DFT results

Within DFT-r2SCAN, chalcopyrite BeGeP2 is found to have a ΔEf of -0.34 eV per atom.

Within r2SCAN+rVV10, AlCuAgBaSe4 (I-4) is found to have a ΔEf of -1.00 eV per atom.

PtCr2Se6 (platinum chromium selenide) (P-31m) was studied in r2SCAN+rVV10, where its ΔEf equals -0.56 eV per atom.

Within DFT-r2SCAN, BiInNi2ZrTh (Fdd2) is found to have a ΔEf of -0.54 eV per atom.

Within DFT-r2SCAN, YTaRu4SnGe (P4/mmm) is found to have a ΔEf of -0.44 eV per atom.

YTc2 (Pnnm) (no spin) was studied in DFT-r2SCAN, where its ΔEf equals -0.15 eV per atom.

BiAl2Te3 (P-3m1) was studied in r2SCAN+D4, where its ΔEf equals -0.38 eV per atom.

Zn2NCl (Pna21) was studied in DFT-r2SCAN, where its ΔEf equals -0.65 eV per atom.

Within DFT-r2SCAN, zeta-Ti4N3 is found to have a ΔEf of -1.75 eV per atom.

SrLaGa3O7 (strontium lanthanum gallium oxide) (Cmm2) was studied in DFT-r2SCAN, where its ΔEf equals -2.68 eV per atom.

In2SnTe3 (indium tin telluride) (P3m1) was studied in r2SCAN+rVV10, where its ΔEf equals -0.36 eV per atom.

Within DFT-r2SCAN, the Re-Os-Pt compound Re2Os7Pt (P-6m2) is found to have a ΔEf of -0.04 eV per atom.

Na4AgAlTe4 (Pbca) was studied in r2SCAN+rVV10, where its ΔEf equals -0.80 eV per atom.

Ti2BS (R-3m) was studied in DFT-PBEsol, where its ΔEf equals -1.10 eV per atom.

KPtIr2O6 (potassium platinum iridium oxide) (Cmmm) was studied in DFT-PBEsol, where its ΔEf equals -0.93 eV per atom.

SrCeV2O8 (P21/c) was studied in r2SCAN+U, where its ΔEf equals -2.98 eV per atom.

the Cd-In compound CdIn (I41md) was studied in DFT-r2SCAN, where its ΔEf equals 0.02 eV per atom.

Within DFT-r2SCAN, Bi2Ti2O7 (bismuth titanium oxide) (P41212) is found to have a ΔEf of -2.40 eV per atom.

InWN2 (P-6m2) was studied in DFT-PBEsol, where its ΔEf equals -0.36 eV per atom.

BNH (Cm) was studied in r2SCAN+D4, where its ΔEf equals -0.84 eV per atom.

Within DFT-r2SCAN, KGaAs4 (potassium gallium arsenide) (Pnma) is found to have a ΔEf of -0.41 eV per atom.

Within DFT-r2SCAN, KIrTe2 (potassium iridium telluride) (R-3m) is found to have a ΔEf of -0.64 eV per atom.

the Ta-Zn-Al compound Ta2ZnAl5 (P4/mmm) was studied in DFT-r2SCAN, where its ΔEf equals -0.31 eV per atom.

Within DFT-r2SCAN, ordered Ni3Ge0.5Si0.5 (Fm-3m) is found to have a ΔEf of -0.34 eV per atom.